Formula, Symmetry, Theory, Density of states N(E) averaged over approximately E_F ± 0.4 eV [states/eV per atom]
ZrTe3, "P21/m, no. 11", r²SCAN+rVV10, 0.273